Simulation summary

| crystal | symmetry | system | method | remark | result |
|---|---|---|---|---|---|
| W2ReS4Se2 | No. 8 | - | rVV10 | - | density of states within about 0.2 eV of the Fermi level 0.531 states/eV per atom |
| SrPtGa3 | No. 107 | (100) surface, film thickness 8.7 Å | HSE06 | - | density of states within about 0.2 eV of the Fermi level 0.366 states/eV per atom |
| BaAuSn3 | No. 107 | (100) surface, film thickness 7.5 Å | r2SCAN+SOC | doubtful | density of states within about 0.2 eV of the Fermi level 0.486 states/eV per atom |
| Ta8Au | No. 139 | (110) surface, film thickness 13.6 Å | r2SCAN | - | density of states within about 0.2 eV of the Fermi level 0.945 states/eV per atom |
| Ba2AuN2 | No. 15 | - | r2SCAN+D4 | - | density of states within about 0.2 eV of the Fermi level 0.575 states/eV per atom |
| ScPtCu | No. 107 | - | WC | - | density of states within about 0.2 eV of the Fermi level 0.530 states/eV per atom; mean Fermi velocity 4.344 10⁵ m/s |
| Pd2CuIn4 | No. 166 | - | PBEsol | - | density of states within about 0.2 eV of the Fermi level 0.418 states/eV per atom; shear modulus (Hill average) 15.09 GPa; Young's modulus (Hill average) 42.82 GPa; elastic constant C11 94.93 GPa; elastic constant C12 84.39 GPa; elastic constant C13 77.80 GPa |
| Pt8Ni | I4/mmm | (100) surface, 12.3 Å film | HSE06 | - | density of states within about 0.2 eV of the Fermi level 0.589 states/eV per atom; spin polarisation near the Fermi level -16.83 %; largest spin moment on one atom 1.521 μB |
| Ir4Co | - | (0001) film, about 11 Å thick ({111} on the underlying cubic axes), with Pt for the outermost Ir | MS1 | - | density of states within about 0.2 eV of the Fermi level 0.957 states/eV per atom; spin polarisation near the Fermi level -7.83 %; largest spin moment on one atom 1.284 μB |
| SrCa8Pd6 | No. 148 | (0001) surface, film thickness 12.0 Å | HSE06 | - | density of states within about 0.2 eV of the Fermi level 0.415 states/eV per atom |
| Ti3Ni | No. 63 | - | vdW-DF2 | - | density of states within about 0.2 eV of the Fermi level 1.132 states/eV per atom |
| Ca6AuAg | I4/mmm | (100) surface, 13.0 Å film | HSE06 | - | density of states within about 0.2 eV of the Fermi level 0.738 states/eV per atom |
| Au3CuIn2Sn6 | No. 164 | (10-10) surface, film thickness 3.8 Å | r2SCAN | - | density of states within about 0.2 eV of the Fermi level 0.555 states/eV per atom |
| BaSrIrGa | No. 160 | (11-20) surface, film thickness 8.7 Å | PBEsol | - | density of states within about 0.2 eV of the Fermi level 0.724 states/eV per atom |
| NbSn2S4Se2 | No. 12 | 2D form, thickness 1 layer | rVV10 | - | density of states within about 0.2 eV of the Fermi level 0.283 states/eV per atom |
| Ta3B2 | No. 127 | (101) surface, film thickness 8.7 Å | r2SCAN | - | density of states within about 0.2 eV of the Fermi level 0.454 states/eV per atom |
| PtPd8As2 | No. 12 | (110) surface, film thickness 11.5 Å | r2SCAN+SOC | - | density of states within about 0.2 eV of the Fermi level 0.618 states/eV per atom |
| WMo2O6 | No. 136 | (100) surface, film thickness 4.9 Å | GAM | - | density of states within about 0.2 eV of the Fermi level 0.549 states/eV per atom |
| Au3Sn3Bi | No. 148 | (0001) surface, film thickness 12.1 Å | r2SCAN | - | density of states within about 0.2 eV of the Fermi level 0.554 states/eV per atom |
| In4GaTe5 | No. 71 | (100) surface, film thickness 8.6 Å | r2SCAN | - | density of states within about 0.2 eV of the Fermi level 0.351 states/eV per atom |
| Sc3As2S | No. 71 | - | HSE03 | - | density of states within about 0.2 eV of the Fermi level 0.251 states/eV per atom |
| La3ScZn4 | No. 123 | - | r2SCAN | - | density of states within about 0.2 eV of the Fermi level 1.040 states/eV per atom |
| TaBSe | No. 166 | 2D form, thickness 1 layer | r2SCAN+D3(BJ) | - | density of states within about 0.2 eV of the Fermi level 0.181 states/eV per atom |
| HfZrTi2As2 | No. 107 | (100) surface, film thickness 3.7 Å | PBEsol | - | density of states within about 0.2 eV of the Fermi level 1.365 states/eV per atom |
| Ba3Sr2Pd | No. 71 | (100) surface, film thickness 8.7 Å | PBEsol | - | density of states within about 0.2 eV of the Fermi level 1.018 states/eV per atom |
| RuCuZn2 | No. 225 | (110) surface, film thickness 8.3 Å | HSE06 | doubtful: the average over energy may be far from the value at the Fermi level itself, and can even change the other way | density of states within about 0.2 eV of the Fermi level 0.243 states/eV per atom |
| Ca2Pd6As3 | No. 189 | (10-10) surface, film thickness 6.3 Å | PBEsol | - | density of states within about 0.2 eV of the Fermi level 0.707 states/eV per atom |
| Sr2Ir2CuSi3 | No. 38 | (010) surface, film thickness 8.4 Å | PBEsol | - | density of states within about 0.2 eV of the Fermi level 0.661 states/eV per atom |
| Mg3Au2Zn | No. 123 | (110) surface, film thickness 11.7 Å | HSE06 | - | density of states within about 0.2 eV of the Fermi level 0.274 states/eV per atom |
| Zr8Sn | - | slab cut parallel to the (110) plane, ~14 Å thick ({100} of the parent cubic lattice), outermost Zr replaced by Ti | HSE06 | - | density of states within about 0.2 eV of the Fermi level 0.600 states/eV per atom; spin polarisation near the Fermi level 11.43 %; largest spin moment on one atom 1.574 μB |
| CoPTe | No. 31 | (100) surface, film thickness 7.2 Å | PBEsol | - | density of states within about 0.2 eV of the Fermi level 0.569 states/eV per atom |
| Mg5Zn | No. 123 | (110) surface, film thickness 11.2 Å | r2SCAN | - | density of states within about 0.2 eV of the Fermi level 0.464 states/eV per atom |